First-principles data

When C$_7$H$_6$N$_4$S in P$\bar{1}$ is calculated with optB88-vdW, the theoretical direct gap E$_g$,dir is 2.054 eV. We ran GLLB-SC on HfSeH2 in R3m and found that its theoretical direct gap E$_g$,dir is 1.565 eV.